Simulation summary

Cd2MgZnS3Te in Pm, monoclinic, neutral cadmium-on-zinc antisite (CdZn), 32-atom cell, chemical potentials of the pure elements | PET-OMat-S (machine-learned potential) | E_form: 0.4 eV
zircon-type scandium phosphate (110) surface, 9.4-Å-thick slab | r²SCAN | electron affinity χ: 3.6 eV
Hf2Ta3C5 in C2/m, neutral Ta vacancy (site 1 of 2), 30-atom cell | GGA-PBE | N(E) within ~0.4 eV of EF: 0.269 states/eV per atom
Hf2ZrTi2N5 (010) surface in Imm2, orthorhombic, 8.8-Å-thick slab | GGA-PBEsol | N(E) within ~0.2 eV of EF: 0.461 states/eV per atom
CoPtGeSi in P21, (100) surface, 14.4 Å film | optB86b-vdW (remark: doubtful: it includes the strain energy of another functional's geometry) | γ_surf: 1.0 J m⁻²
γ-HMnO2 in P21/c, Zn substituting for Mn, 25% Zn | GGA-PBEsol (remark: not the ground state) | a-axis length: 5.219 Å | lattice constant b: 4.926 Å | cell length c: 5.227 Å | mean dopant–neighbour distance over the 6 closest atoms: 2.096 Å | ΔV_atom/V_atom: -5.526 %
PbSn in Pmma, (100) surface, 9.5 Å film | GGA-PBEsol | N(E) within ~0.2 eV of EF: 0.561 states/eV per atom
silica (SiO2) in Cc, monoclinic, (010) face, 4.4-Å-thick slab | LDA | electron affinity χ: 3.3 eV; vs experimental value: SiO2 (phase not stated): electron affinity 0.9 eV
K4BePAs in R3m, (11-20) surface, 5.7 Å film | LDA | ionization potential: 1.7 eV
ZnGePAs in R3m, rhombohedral | GGA-PBE | a-axis length: 3.992 Å | cell length c: 19.35 Å | density: 4.550 g cm⁻³ | average nearest-neighbour interatomic distance: 2.408 Å | shortest interatomic distance: 2.400 Å
CoNiAsSb (11-20) surface in P3m1, trigonal, 5.6-Å-thick slab | GGA-PBEsol | γ_surf: 1.3 J m⁻²
V2CO (11-20) surface in R-3m, rhombohedral, 4.4-Å-thick slab | GGA-PBE | vacuum work function: 4.0 eV